{"formula": "LaReSbBi", "sg": "I4/mmm", "xc": "MACE-MPA-0 (machine-learned potential)", "remark": "without LO-TO splitting", "highest-frequency Γ mode without LO–TO splitting [cm-1]": 144}